Ge$_{2}$NbReSi$_{2}$ (space group Cm), -1% biaxial strain in the (001) plane by DFT-PBEsol → lattice constant a 8.631 angstrom, lattice constant b 3.219 angstrom, lattice parameter c 6.587 angstrom, density 9.389 g/cc, mean distance to the closest neighbouring atom 2.627 angstrom, shortest Ge–X distance (X in the first shell) 2.629 angstrom
vanadium ditelluride, two-dimensional (2D) nanosheet by DFT-PBE → lattice constant a 3.600 angstrom, mean distance to the closest neighbouring atom 2.706 angstrom, vertical height h between the lowest and highest atoms 3.465 angstrom
HfWCN (space group R3m), at 15 GPa by DFT-PBE → lattice constant a 3.123 angstrom, lattice parameter c 15.24 angstrom, density 15.03 g/cc, mean distance to the closest neighbouring atom 2.177 angstrom, shortest Hf–X distance (X in the first shell) 2.214 angstrom, maximum first-shell bond length around hafnium 2.246 angstrom
STeW (space group R3m) by PBE+D3(BJ) → lattice constant a 3.324 angstrom, lattice parameter c 19.13 angstrom, density 9.344 g/cc, mean distance to the closest neighbouring atom 2.523 angstrom, shortest Te–X distance (X in the first shell) 2.720 angstrom, maximum first-shell bond length around tellurium 2.720 angstrom
MgSiO3 (space group R3c) by DFT-PBE → lattice constant a 4.877 angstrom, lattice parameter c 12.57 angstrom, density 3.863 g/cc, mean distance to the closest neighbouring atom 1.820 angstrom, shortest Mg–X distance (X in the first shell) 2.015 angstrom, maximum first-shell bond length around magnesium 2.138 angstrom; vs experiment: MgSiO3 (phase not stated): density 3.19 g/cm³ (monoclinic)
AgCl$_{6}$Cs$_{2}$Ga (space group P4/mmm), at 2 GPa by DFT-PBEsol → lattice constant a 4.981 angstrom, lattice parameter c 10.09 angstrom, density 4.350 g/cc, mean distance to the closest neighbouring atom 2.625 angstrom, shortest Ag–X distance (X in the first shell) 2.490 angstrom, maximum first-shell bond length around silver 2.490 angstrom
FeLi$_{2}$Te$_{2}$ (space group P$\bar{4}$m2), -1% biaxial strain in the (001) plane by DFT-PBE (remark: not the ground state) → lattice constant a 4.365 angstrom, lattice parameter c 6.725 angstrom, density 4.210 g/cc, mean distance to the closest neighbouring atom 2.722 angstrom, shortest Li–X distance (X in the first shell) 2.700 angstrom, maximum first-shell bond length around lithium 2.812 angstrom
BFN (space group Amm2), +0.8% biaxial strain in the (001) plane by DFT-PBE → lattice constant a 8.489 angstrom, lattice constant b 5.752 angstrom, lattice parameter c 5.683 angstrom, density 6.216 g/cc, mean distance to the closest neighbouring atom 2.144 angstrom, shortest Nb–X distance (X in the first shell) 1.951 angstrom
HfMo$_{4}$N$_{6}$Zr (space group P312), -0.5% biaxial strain in the (0001) plane by DFT (r2SCAN) → lattice constant a 5.034 angstrom, lattice parameter c 5.766 angstrom, density 9.681 g/cc, mean distance to the closest neighbouring atom 2.193 angstrom, shortest Zr–X distance (X in the first shell) 2.252 angstrom, maximum first-shell bond length around zirconium 2.252 angstrom
Fe$_{9}$GePt$_{2}$ (space group Cmmm), -0.5% uniaxial strain along [100] by DFT-PBE → lattice constant a 5.190 angstrom, lattice constant b 15.72 angstrom, lattice parameter c 3.719 angstrom, density 10.57 g/cc, mean distance to the closest neighbouring atom 2.571 angstrom, shortest Pt–X distance (X in the first shell) 2.595 angstrom
Li$_{2}$O$_{6}$OsPt (space group R$\bar{3}$), -2% biaxial strain in the (0001) plane by DFT-PBE → lattice constant a 5.034 angstrom, lattice parameter c 13.61 angstrom, density 8.257 g/cc, mean distance to the closest neighbouring atom 1.902 angstrom, shortest Os–X distance (X in the first shell) 1.922 angstrom, maximum first-shell bond length around osmium 1.922 angstrom
K$_{6}$MnO$_{4}$ (space group P6$_{3}$mc) by PBE+U → lattice constant a 8.688 angstrom, lattice parameter c 6.693 angstrom
ZrFe6Sn6 (space group P6/mmm) by DFT-PBE → lattice constant a 5.369 angstrom, lattice parameter c 8.918 angstrom
Al$_{2}$Ga$_{3}$InN$_{6}$ (space group P3m1), +2.25% biaxial strain in the (0001) plane by DFT-PBE → lattice constant a 3.314 angstrom, lattice parameter c 15.73 angstrom, density 5.129 g/cc, mean distance to the closest neighbouring atom 1.964 angstrom, shortest Ga–X distance (X in the first shell) 1.978 angstrom, maximum first-shell bond length around gallium 2.012 angstrom
O$_{10}$Ti$_{5}$V (space group Amm2) by DFT-PBEsol → lattice constant a 9.834 angstrom, lattice constant b 3.783 angstrom, lattice parameter c 9.707 angstrom, density 4.141 g/cc, mean distance to the closest neighbouring atom 1.915 angstrom, shortest V–X distance (X in the first shell) 1.919 angstrom
Nb$_{2}$P$_{3}$Ta (space group Fdd2), +1.5% biaxial strain in the (001) plane by DFT-PBEsol → lattice constant a 4.760 angstrom, lattice constant b 14.28 angstrom, lattice parameter c 11.13 angstrom, density 8.073 g/cc, mean distance to the closest neighbouring atom 2.522 angstrom, shortest P–X distance (X in the first shell) 2.521 angstrom
Ba$_{2}$O$_{6}$TiZr (space group P4/mmm), +2% uniaxial strain along [001] by DFT (r2SCAN) → lattice constant a 4.099 angstrom, lattice parameter c 8.329 angstrom, density 6.048 g/cc, mean distance to the closest neighbouring atom 2.189 angstrom, shortest O–X distance (X in the first shell) 1.977 angstrom, maximum first-shell bond length around oxygen 2.187 angstrom
AlMnRu$_{2}$ (space group I4/mmm), -2% biaxial strain in the (001) plane by DFT-PBEsol → lattice constant a 4.092 angstrom, lattice parameter c 6.006 angstrom, density 9.380 g/cc, mean distance to the closest neighbouring atom 2.538 angstrom, shortest Al–X distance (X in the first shell) 2.538 angstrom, maximum first-shell bond length around aluminum 2.538 angstrom
ordered Sr$_{0.5}$Ca$_{0.5}$O (space group R$\bar{3}$m), at 2 GPa by DFT-PBE → lattice constant a 3.519 angstrom, lattice parameter c 17.29 angstrom, density 4.290 g/cc, mean distance to the closest neighbouring atom 2.468 angstrom, shortest Sr–X distance (X in the first shell) 2.539 angstrom, maximum first-shell bond length around strontium 2.539 angstrom
Co$_{8}$Fe$_{4}$GaSi$_{3}$ (space group R$\bar{3}$m) by DFT-PBE → lattice constant a 3.996 angstrom, lattice parameter c 39.13 angstrom
GaInN$_{3}$Y (space group C2/m) by DFT-PBEsol → lattice constant a 14.18 angstrom, lattice constant b 3.313 angstrom, lattice parameter c 6.487 angstrom, density 7.093 g/cc, mean distance to the closest neighbouring atom 2.184 angstrom, β (conventional cell) 104.1 degrees
ordered Sc$_{0.6}$Al$_{0.4}$N (space group R$\bar{3}$m), -3% biaxial strain in the (0001) plane by DFT-PBEsol → lattice constant a 2.967 angstrom, lattice parameter c 37.55 angstrom, density 4.506 g/cc, mean distance to the closest neighbouring atom 2.100 angstrom, shortest Sc–X distance (X in the first shell) 2.167 angstrom, maximum first-shell bond length around scandium 2.169 angstrom
strontium digallide (space group P6/mmm), +1.6% uniaxial strain along [1-100] by DFT-PBEsol → lattice constant a 4.364 angstrom, lattice parameter c 4.693 angstrom, density 4.918 g/cc, mean distance to the closest neighbouring atom 2.809 angstrom, shortest Ga–X distance (X in the first shell) 2.502 angstrom, maximum first-shell bond length around gallium 2.519 angstrom; vs experiment: unstrained SrGa2 (AlB2 type, P6/mmm): a = 4.344, c = 4.732 Å
CdNa$_{2}$Se$_{4}$Sn (space group C2/m) by DFT-PBEsol → lattice constant a 14.05 angstrom, lattice constant b 3.971 angstrom, lattice parameter c 6.911 angstrom, density 5.186 g/cc, mean distance to the closest neighbouring atom 2.776 angstrom, β (conventional cell) 99.91 degrees
BST50 (space group P4/mmm) by DFT-PBE → lattice constant a 5.643 angstrom, lattice parameter c 3.984 angstrom, density 5.455 g/cc, mean distance to the closest neighbouring atom 2.157 angstrom
Ge$_{2}$O$_{6}$TaTi (space group Fm$\bar{3}$m) by DFT-PBEsol → lattice constant a 7.827 angstrom, density 6.512 g/cc, mean distance to the closest neighbouring atom 2.109 angstrom
t-hafnium dioxide by DFT-PBEsol → lattice constant a 3.552 angstrom, lattice parameter c 5.131 angstrom, density 10.80 g/cc, mean distance to the closest neighbouring atom 2.058 angstrom, shortest O–X distance (X in the first shell) 2.058 angstrom, maximum first-shell bond length around oxygen 2.565 angstrom; vs experiment: HfO2 (phase not stated): density 10.2 g/cm³
CoPdSi2 (space group P21), +0.5% biaxial strain in the (001) plane by DFT-PBE → lattice constant a 4.664 angstrom, lattice constant b 4.687 angstrom, lattice parameter c 4.624 angstrom, density 7.284 g/cc, mean distance to the closest neighbouring atom 2.400 angstrom, shortest Pd–X distance (X in the first shell) 2.441 angstrom
Ge$_{2}$Sc$_{2}$Te$_{5}$ (space group P$\bar{3}$m1), P-3m1 order with 29% unlike pairs by rev-vdW-DF2 → lattice constant a 4.169 angstrom, lattice parameter c 17.06 angstrom, density 5.645 g/cc, mean distance to the closest neighbouring atom 2.917 angstrom
Cs$_{4}$I$_{3}$PSn (space group P$\bar{6}$m2), +1.5% uniaxial strain along [0001] by DFT-PBE → lattice constant a 10.98 angstrom, lattice parameter c 5.073 angstrom, density 3.327 g/cc, mean distance to the closest neighbouring atom 3.508 angstrom, shortest Cs–X distance (X in the first shell) 3.544 angstrom, maximum first-shell bond length around cesium 4.359 angstrom
PtPd3Si4 (space group Pm), +2.4% biaxial strain in the (010) plane by DFT (r2SCAN) → lattice constant a 5.713 angstrom, lattice constant b 3.396 angstrom, lattice parameter c 6.222 angstrom, density 8.621 g/cc, mean distance to the closest neighbouring atom 2.452 angstrom, shortest Si–X distance (X in the first shell) 2.436 angstrom
cubic potassium niobium oxide, -1.2% uniaxial strain along [111] by DFT-PBEsol → lattice constant a 3.979 angstrom, density 4.744 g/cc, mean distance to the closest neighbouring atom 2.152 angstrom, shortest Nb–X distance (X in the first shell) 1.990 angstrom, maximum first-shell bond length around niobium 1.990 angstrom, mean ε$_{trans}$ 0.349 %; vs experiment: unstrained KNbO3 (cubic perovskite, Pm-3m): a = 4.021 Å, density 4.634 g/cm³ (calculated from crystal structure)